Q: What does PBEsol give for Nb$_{2}$NiSi$_{2}$ (No. 71)?
A: The incompressibility is 216 GPa.

Q: What does PET-OMat-S (machine-learned potential) give for Co$_{4}$PdNi$_{3}$ (No. 12)?
A: The incompressibility is 183 GPa.